crystal	symmetry	theory	computed E$_{gap}$ [eV]
cubic perovskite strontium metasilicate	-	DFT-HSE06	4.8
Ag$_{2}$In$_{4}$Sc	P4/mmm, tetragonal	HISS	0.0
Ag$_{3}$S$_{3}$SeV	R3m, rhombohedral	r²SCANh+SOC	1.5
CaGeP2	I-42d	DFT-HSE06	1.6